{"formula": "Ti2NbAl5", "sg": "Pmmm, orthorhombic", "xc": "MS-B86bl", "average volume per atom [Å^3/atom]": 16.2}
{"formula": "Ra2SrHf2O7", "sg": "I4/mmm, tetragonal", "xc": "PET-MAD-S 1.6 (machine-learned potential)", "average volume per atom [Å^3/atom]": 16.1}
{"formula": "SrSnO3", "sg": "Imma, orthorhombic", "case": "[010], [100] shear strain component = +2.25%", "xc": "r2SCAN", "lowest zone-centre optic mode frequency (negative when imaginary) [cm^-1]": 58.59, "average ε_∞": 3.972, "orientationally averaged refractive index in the long-wavelength limit": 1.993}
{"formula": "CsKScBiS4", "sg": "P2/m, monoclinic", "xc": "r2SCAN+D3(BJ)", "electron effective mass [m₀]": 0.77}
{"formula": "AgCuZn4", "sg": "P4/mmm, tetragonal", "xc": "HSE06", "formation energy [eV atom⁻¹]": 0.12}
{"formula": "AlInO3", "sg": "P63/mmc", "xc": "r2SCAN", "lowest zone-centre optic mode frequency (negative when imaginary) [cm^-1]": -164.7}
{"formula": "Cd5STe4", "sg": "I-4, tetragonal", "case": "[001], [110] shear strain component = +3.38%", "xc": "r2SCAN+SOC", "calculated minimum direct energy gap [eV]": 0.890}
{"formula": "MgNiCuZn", "sg": "F-43m", "xc": "r2SCAN", "a [Å]": 5.920, "ρ [g/cm^3]": 6.785, "average nearest-neighbour interatomic distance [Å]": 2.563, "minimum distance from Zn to its nearest neighbors [Å]": 2.563, "longest center-to-vertex distance in the Zn coordination polyhedron [Å]": 2.563}
{"formula": "NiAs-type MgSe", "xc": "HSE06", "calculated electronic band gap [eV]": 3.35, "measured": "MgSe (zincblende, F-43m): band gap 4.0 eV"}
{"formula": "ThSiSe", "sg": "I4/mmm, tetragonal", "case": "[110], [001] shear strain component = +4.5%", "xc": "PBEsol", "density of electronic states g(E) within roughly 0.2 eV on either side of the Fermi level [states/eV per atom]": 0.169, "strain energy [meV/atom]": 8.729, "τ [GPa]": 2.728}
{"formula": "BaSrPdZn", "sg": "R3m, rhombohedral", "case": "constrained to the BaSrPdAl lattice", "xc": "PBEsol", "remark": "doubtful", "average Fermi velocity [10⁵ m/s]": 3.181}
{"formula": "VWS2Te2", "sg": "P3m1, trigonal", "case": "constrained to the NbWS2Te2 lattice", "xc": "HSE06", "calculated electronic band gap [eV]": 0.00}